First-principles data

When In2Ga2SSe3 in Pm, No. 6 ((001)-plane biaxial strain: -3.6%) is calculated with r²SCAN+D3(BJ) (remark: doubtful), the effective mass of electrons is 0.27 m₀. We ran PBEsol+D3 on SiBiSe3 in R-3, No. 148 and found that its effective mass of electrons is 0.16 m₀. When Mg2InSbO6 in R3, No. 146 is calculated with PBEsol+D3(BJ), the effective mass of electrons is 0.30 m₀. We ran vdW-DF3-opt2 on LiHg2GaSe4 in I-4, No. 82 and found that its effective mass of electrons is 0.07 m₀. We ran DFT (PBEsol) on K3NbO2SeS in Cmm2, No. 35 and found that its effective mass of electrons is 1.39 m₀. When C6H17PN2O5 in P-1, No. 2 is calculated with rVV10 (remark: doubtful: the cell isn't fully relaxed), the effective mass of electrons is 0.78 m₀. When Al8C2S7O in Cm, No. 8 ((010)-plane biaxial strain: -1.5%) is calculated with MS-PBEl, the effective mass of electrons is 0.35 m₀. We ran TM on Ba4CaTe5 in R-3m and found that its effective mass of electrons is 0.38 m₀. We ran WC on Sr2HfPtO6 in Fm-3m, No. 225 (remark: doubtful) and found that its effective mass of electrons is 0.47 m₀. We ran rVV10 on BaSrTl4Se4 in P2/m, No. 10 (remark: doubtful) and found that its effective mass of electrons is 0.44 m₀. We ran r2SCAN meta-GGA on Cu3VSSe3 in R3m, No. 160 and found that its effective mass of electrons is 1.66 m₀. We ran LDA (VWN) on PbTaNO2 in P4/mmm, No. 123 (at the lattice parameters of BaTaNO2) (remark: doubtful) and found that its effective mass of electrons is 0.47 m₀. When C4H8N2O4 in C2/m, No. 12 (under +3.6% shear between [100] and [010]) is calculated with HSE06+D3 (remark: doubtful), the effective mass of electrons is 1.71 m₀. When Ga2Al4Sb5As in Cm, No. 8 is calculated with r2SCAN meta-GGA, the effective mass of electrons is 0.20 m₀. When Mg2Cd2S3Se in C2, No. 5 is calculated with MN12-SX, the effective mass of electrons is 0.23 m₀. When Cd2MgSSe2 in P-3m1, No. 164 is calculated with r2SCAN meta-GGA, the effective mass of electrons is 0.24 m₀. When AgAlSe2O8 in C2/m, No. 12 (external pressure of 2 GPa) is calculated with HSE06 hybrid DFT, the effective mass of electrons is 0.45 m₀. When Pb2Lu2O5 in P4/mmm, No. 123 is calculated with HSE06 hybrid DFT, the effective mass of electrons is 0.29 m₀. When C2H10N2S5 in P2_12_12, No. 18 is calculated with vdW-DF2, the effective mass of electrons is 1.28 m₀. We ran HSE06 hybrid DFT on chalcopyrite MgSiP2 (uniaxial strain ε = +0.5% along [100]) and found that its effective mass of electrons is 0.34 m₀. When MgCu2SiS4 in Pmn21 (+1% biaxial strain in the (001) plane) is calculated with r2SCAN meta-GGA, the effective mass of electrons is 0.28 m₀. When Sn3GeO8 in Pmmm (-0.5% biaxial strain in the (010) plane) is calculated with DFT (PBEsol), the effective mass of electrons is 0.18 m₀. When spinel Y2CdS4 is calculated with DFT-LDA, the effective mass of electrons is 0.20 m₀. When C3H2F6O4S2 in P2_1, No. 4 (external pressure of 2 GPa) is calculated with EV93 (remark: doubtful), the effective mass of electrons is 4.38 m₀. We ran r2SCAN meta-GGA on Mg2Zn3Se3Te2 in R3m, No. 160 (external pressure of 1 GPa) and found that its effective mass of electrons is 0.15 m₀. When Pb3SnMgTe5 in R3m, No. 160 is calculated with DFT (PBEsol), the effective mass of electrons is 0.17 m₀. When C2H9N4Te4P in Cc, No. 9 (external pressure of 2.5 GPa) is calculated with r²SCAN+D3(BJ), the effective mass of electrons is 1.40 m₀. When InGa7Se7S in P3m1, No. 156 (external pressure of 3 GPa) is calculated with rev-vdW-DF2, the effective mass of electrons is 0.10 m₀. We ran BEEF-vdW on CsCN in R3m, No. 160 and found that its effective mass of electrons is 0.80 m₀. We ran rev-vdW-DF2 on NaNCO in R-3 (remark: doubtful) and found that its effective mass of electrons is 3.20 m₀. When Mg4CdZnS6 in P2/m, No. 10 (external pressure of 2 GPa) is calculated with DFT (PBEsol), the effective mass of electrons is 0.30 m₀. When Na2TaBiO6 in R3, No. 146 is calculated with SOGGA, the effective mass of electrons is 0.50 m₀.